{"compound": "triclinic K₂AuMnBr₆", "space_group": "P1̄, No. 2", "system": "Pb substitutional on K, 1-in-6 replacement", "method": "DFT-PBEsol", "substitution energy [eV]": 1.9}
{"compound": "trigonal TiNb₅Al₂C₄", "space_group": "P3m1, No. 156", "system": "Zr substitutional on Nb (site 2 of 5), 1-in-20 replacement", "method": "SevenNet-0 (machine-learned potential)", "substitution energy [eV]": -0.3}
{"compound": "monoclinic ordered Zr₀.₅Ti₀.₅Te₂", "space_group": "P2/m, No. 10", "system": "Ga substitutional on Ti, 1-in-4 replacement", "method": "DFT (LDA)", "remark": "doubtful: it includes the strain energy of another functional's geometry", "substitution energy [eV]": 2.3}
{"compound": "monoclinic BaPtAs₂O₈", "space_group": "C2/m, No. 12", "system": "Sn substitutional on As, 1-in-6 replacement", "method": "DFT-r2SCAN", "remark": "doubtful: two programs disagree under PBEsol", "substitution energy [eV]": 1.8}
{"compound": "orthorhombic TiNb₆Ga", "space_group": "Amm2, No. 38", "system": "Zr substitutional on Ti, 1-in-4 replacement", "method": "DFT-HSE06", "substitution energy [eV]": 0.2}
{"compound": "monoclinic Ba₂ZnNAs", "space_group": "P2₁/m, No. 11", "system": "In substitutional on Zn, 1-in-8 replacement", "method": "DFT-PBEsol", "substitution energy [eV]": 0.8}
{"compound": "tetragonal Cs₂AsBr₅", "space_group": "I4mm, No. 107", "system": "Ba substitutional on Cs, 1-in-8 replacement", "method": "r2SCAN+SOC", "remark": "doubtful: it includes the strain energy of another functional's geometry", "substitution energy [eV]": -0.6}
{"compound": "CaNb3O8", "space_group": "P1", "system": "Ti substituting for Nb (site 3 of 3), 1 in 9", "method": "DFT-r2SCAN", "substitution energy [eV]": -1.9}